DFT results

Tm<sub>2</sub>PbTe (space group I4<sub>1</sub>/amd), (100) surface
functional: r2SCAN+rVV10
vacuum work function: 3.93 eV

Bi<sub>7</sub>OsSb<sub>24</sub>S<sub>48</sub> (space group P1)
functional: r2SCAN+rVV10
remark: the magnetic order is undecided
magnetic moment: 0.01 Bohr magnetons per atom

TbCo2Ni3 (space group Cmmm)
functional: r2SCAN meta-GGA
crystal density: 9.24 g/cc
energy relative to competing phases: 27 meV/atom
density of states at the Fermi energy: 0.53 per eV per atom

BiScO4 (space group I41md)
functional: HSE06 hybrid DFT
calculated E<sub>g</sub>^dir: 1.52 eV
calculated band gap with SOC: 1.56 eV
crystal density: 6.87 g/cc
energy relative to competing phases: 68 meV/atom

CaPdSi (space group P21/c), element: H
functional: r2SCAN meta-GGA
average binding energy E<sub>b</sub> of H inserted into the lattice voids: 0.02 eV
ΔV/V<sub>0</sub> on H insertion: 0.1 %
hydrogen uptake in atoms per formula unit: 1

Bi4Sb3S (space group Pm)
functional: r2SCAN+rVV10
crystal density: 8.17 g/cc
energy relative to competing phases: 94 meV/atom
cohesive energy: 2.69 eV atom⁻¹
density of states at the Fermi energy: 0.37 per eV per atom

ilmenite-type MnGeO3 (space group R-3)
functional: HSE06 hybrid DFT
calculated E<sub>g</sub>^dir: 3.74 eV
crystal density: 5.60 g/cc
energy relative to competing phases: 9 meV/atom
measured: MnGeO3 (orthopyroxene (enstatite type), Pbca): density = 4.777 g/cm³ (X-ray lattice constants)

Sr2Bi (space group I4/mmm)
functional: r2SCAN+rVV10
B<sub>0</sub>: 28 GPa

Ho<sub>6</sub>As<sub>5</sub>Br (space group C2/m)
functional: r2SCAN meta-GGA
crystal density: 8.28 g/cc
energy relative to competing phases: -9 meV/atom
density of states at the Fermi energy: 0.27 per eV per atom

Rb3Ge4 (space group P-4), (100) surface
functional: r2SCAN meta-GGA
remark: perhaps lowered by a distortion
surface formation energy: 0.16 J/m²

Ni16Ti7SbO32 (space group P-43m)
functional: DFT (PBEsol)
B<sub>0</sub>: 196 GPa

Y4Sb3Se (space group Cmmm)
functional: r2SCAN+rVV10
B<sub>0</sub>: 69 GPa

ZrMo2O8 (space group C2/c)
functional: r2SCAN meta-GGA
self-trapped hole level depth: 1.63 eV
STH binding energy: 0.53 eV

CuHg<sub>12</sub>Cd<sub>11</sub>O<sub>24</sub> (space group C2/m)
functional: r2SCANh
remark: the magnetic order is undecided
magnetic moment: 0.02 Bohr magnetons per atom

LiTmCu<sub>4</sub> (space group F-43m)
functional: r2SCAN meta-GGA
formation enthalpy: -0.21 eV atom⁻¹

YZr2S3 (space group Immm)
functional: r2SCAN meta-GGA
crystal density: 5.32 g/cc
cohesive energy: 5.85 eV atom⁻¹
density of states at the Fermi energy: 0.447 per eV per atom

BeCdSn<sub>2</sub>P<sub>4</sub> (space group I-4)
functional: r2SCAN meta-GGA
crystal density: 4.44 g/cc
energy relative to competing phases: 28 meV/atom
cohesive energy: 3.33 eV atom⁻¹

SrCrZr<sub>7</sub>O<sub>16</sub> (space group P1)
functional: r2SCAN0
formation enthalpy: -3.61 eV atom⁻¹

Ag2MgSiSe4 (space group Pc), (032) surface
functional: r2SCAN+rVV10
remark: perhaps lowered by a distortion
surface formation energy: 0.43 J/m²

perovskite HoCrO<sub>3</sub>, (121) surface
functional: r2SCAN+rVV10
remark: about 0.3 eV less on a face of like energy; 4f levels left out
electron affinity E<sub>ea</sub> calculated with a semilocal XC functional: 3.06 eV
semilocal ionization energy: 5.60 eV

Cd<sub>24</sub>Be<sub>5</sub>SnSe<sub>30</sub> (space group C2)
functional: HSEsol
calculated electronic band gap: 0.97 eV

Er3Pd8Sb4 (space group Fm-3m)
functional: r2SCAN meta-GGA
G: 33 GPa
tensile modulus: 91 GPa

CrSbO<sub>4</sub> (space group Cmmm)
functional: r2SCAN+U
magnetic moment: 0.00 Bohr magnetons per atom

BaY<sub>2</sub>PdO<sub>5</sub> (space group P4/mbm)
functional: HSE06 hybrid DFT
calculated E<sub>g</sub>^dir: 4.17 eV
calculated band gap with SOC: 4.02 eV
crystal density: 6.73 g/cc
energy relative to competing phases: 34 meV/atom

Mg<sub>8</sub>B<sub>56</sub>C (space group Pmm2), spin polarisation off
functional: r2SCAN meta-GGA
formation enthalpy: -0.11 eV atom⁻¹

Ti<sub>2</sub>Co<sub>12</sub>P<sub>7</sub> (space group P-6)
functional: r2SCAN meta-GGA
formation enthalpy: -0.65 eV atom⁻¹

Fe<sub>3</sub>(PO<sub>4</sub>)<sub>2</sub>(OH)<sub>3</sub> (space group Pbcn)
functional: r2SCAN+U
magnetic moment: 0.00 Bohr magnetons per atom

TlCu<sub>3</sub>Te<sub>3</sub> (space group R-3), (0001) surface
functional: r2SCAN meta-GGA
vacuum work function: 3.73 eV

rhombohedral LaOF (space group R-3m), (0001) surface
functional: r2SCAN+rVV10
semilocal ionization energy: 6.03 eV
electron affinity E<sub>ea</sub> calculated with a semilocal XC functional: 1.41 eV

BaTaS<sub>3</sub> (space group P6<sub>3</sub>/mmc), (10-10) surface
functional: r2SCAN+rVV10
vacuum work function: 2.96 eV

AgHg<sub>2</sub>AlS<sub>4</sub> (space group I-42m)
functional: r2SCAN+rVV10
volume: 23.2 Å^3/atom

HgP<sub>2</sub> (space group P4<sub>3</sub>2<sub>1</sub>2)
functional: the study of doping limits (r2SCAN, against HSE06's band edges)
n-type doping limit below the conduction band minimum: 0.38 eV
lowest Fermi level attainable by p-type doping, referenced to the VBM: -0.27 eV